Computed values

## orthorhombic ZnZrNb₂N₄ [Pnnm]
DFT (r2SCAN) results
magnetic moment: 0.0 μB per atom

## orthorhombic Ca₃Zn [Cmcm]
DFT (r2SCAN) results
volume: 34 Å³ per atom

## tetragonal Rh₂VGe [I4/mmm]
DFT (r2SCAN) results
bulk modulus B: 221 GPa

## tetragonal RbCuFeF₇ [I4mm]
DFT (r2SCAN) results
density ρ: 3.55 g cm⁻³
cohesive energy: 3.87 eV per atom

## KNbO2S [P4mm]
r²SCAN+rVV10 results
magnetic moment: 0.0 μB per atom

## NaPrPb6 [P63/mmc]
DFT (r2SCAN) results
E_f: -0.3 eV per atom

## cubic IrSeI [F4̄3m]
DFT (r2SCAN) results
volume: 27 Å³ per atom

## ScOCl [Pmmn]
DFT (r2SCAN) results
E_f: -3.3 eV per atom
experiment: formation enthalpy -957.3 kJ/mol (298 K)